Simulation summary

Q: What does HSE06 hybrid DFT give for a Ti_Sc center in Sc2V2O7 [C2/m] (1 in 6)?
A: The calculated widest gap near the Fermi level is 2.004 eV, the calculated gap between filled and empty levels is 0.468 eV, the net spin moment of the cell is 7 μB and the largest spin moment on one atom is 1.228 μB.

Task: estimate the DFT-LDA result for the (100) face of Ag2CdSiS4 [I-42m] (5.5 Å film) (remark: doubtful: it includes the strain energy of another functional's geometry).
Answer: surface energy 0.74 J/m²